substitutional Fe on the W site next to S vacancy in freestanding 2H-WS<sub>2</sub> monolayer by HSE06 (remark: a hybrid suits the metal reservoir poorly; not checked against measurements) => formation energy when neutral (from bcc Fe, bcc W and α-S) 5.45 eV
C substituting for P in free-standing puckered monolayer black phosphorus by rev-vdW-DF2 (remark: not checked against measurements) => formation energy when neutral (from graphite and black P) 1.81 eV, formation energy when neutral (with P from the monolayer itself and the rest from the elements) 1.91 eV
F substitutional at the S site of freestanding single-layer 1T-PtS<sub>2</sub> by r²SCAN+rVV10 (remark: a lower bound, as the guest's own compounds aren't counted; not checked against measurements) => formation energy at q = 0 under platinum-rich conditions with F<sub>2</sub> gas as the fluorine source -1.35 eV, formation energy at q = 0 under sulfur-rich conditions with F<sub>2</sub> gas as the fluorine source -0.80 eV
Ta on W's site beside a vacancy of Se in free-standing monolayer 2H-WSe2 by rev-vdW-DF2 (remark: a carrier spreads over the cell; a lower bound, as the guest's own compounds aren't counted; not checked against measurements) => neutral defect formation energy (W-rich, Ta from bcc Ta) 1.28 eV, neutral defect formation energy (Se-rich, Ta from bcc Ta) 0.54 eV
substitutional N on the Se site of freestanding single-layer Janus MoSSe (2H phase) by r²SCAN+rVV10 (remark: not checked against measurements) => formation energy for charge state q = 0, with μ_Se from solid Se and the other species referenced to N<sub>2</sub> gas 1.31 eV
Nb on Mo's site beside N on S's site in free-standing monolayer 2H-MoS2 by rev-vdW-DF2 (remark: a lower bound, as the guest's own compounds aren't counted; not checked against measurements) => neutral defect formation energy under Mo-rich conditions (Nb referenced to bcc Nb, N to N<sub>2</sub> gas) -0.19 eV, neutral defect formation energy under S-rich conditions (Nb referenced to bcc Nb, N to N<sub>2</sub> gas) -1.53 eV
substitutional Se on the N site (Se_N) in freestanding monolayer h-BN by HSE06 (remark: depends on the cell's size; a lower bound, as the guest's own compounds aren't counted; not checked against measurements) => zero-charge defect formation energy, boron-rich growth conditions, solid Se as reference phase 2.99 eV, zero-charge defect formation energy, nitrogen-rich growth conditions, solid Se as reference phase 5.66 eV
adatom of Ge on free-standing puckered monolayer GeS by HSE06 (remark: not checked against measurements) => formation energy when neutral (from diamond-structure Ge) 1.62 eV, formation energy in charge state 0 with the chemical potentials at the Ge-rich limit 1.62 eV, formation energy in charge state 0 with the chemical potentials at the S-rich limit 2.07 eV
free-standing InSe monolayer with F at the Se site by r²SCAN+rVV10 (remark: a lower bound, as the guest's own compounds aren't counted; not checked against measurements) => formation energy at q = 0 under indium-rich conditions with F<sub>2</sub> gas as the fluorine source -2.38 eV, formation energy at q = 0 under selenium-rich conditions with F<sub>2</sub> gas as the fluorine source -1.18 eV
Bi on S's site in free-standing monolayer 1T-SnS2 by rev-vdW-DF2 (remark: not checked against measurements) => formation energy in the 0 charge state from solid Bi and α-S 2.08 eV
Ge on Sn's site in free-standing monolayer SnSe (puckered) by HSE06 (remark: not checked against measurements) => formation energy when neutral (from diamond-structure Ge and α-Sn) 0.46 eV
N on Sb's site in free-standing monolayer antimonene (buckled honeycomb) by r²SCAN+rVV10 (remark: not checked against measurements) => formation energy for charge state q = 0, with μ_Sb from solid Sb and the other species referenced to N<sub>2</sub> gas 1.83 eV, formation energy when neutral (with Sb from the monolayer itself and the rest from the elements) 2.02 eV
Zn on Mo's site in free-standing monolayer 2H-MoSe2 by r²SCAN+rVV10 (remark: not checked against measurements) => E^f[D^0] with hcp Zn and bcc Mo as reservoirs 4.50 eV
Ir on Pt's site beside a vacancy of Se in free-standing monolayer 1T-PtSe2 by rev-vdW-DF2 (remark: depends on the cell's size; not checked against measurements) => formation energy when neutral (from fcc Ir, fcc Pt and solid Se) 2.50 eV
V atom occupying the Zr lattice site in an unsupported 1T-ZrSe<sub>2</sub> monolayer by HSE06 (remark: depends on the cell's size; a hybrid suits the metal reservoir poorly; a lower bound, as the guest's own compounds aren't counted; not checked against measurements) => neutral defect formation energy (Zr-rich, V from bcc V) 2.34 eV, neutral defect formation energy (Se-rich, V from bcc V) -2.36 eV
free-standing GaS monolayer with S at the Ga site by r²SCAN+rVV10 (remark: not checked against measurements) => formation energy when neutral (from α-S and solid Ga) 3.33 eV, formation energy in charge state 0 with the chemical potentials at the Ga-rich limit 4.79 eV, formation energy in charge state 0 with the chemical potentials at the S-rich limit 1.86 eV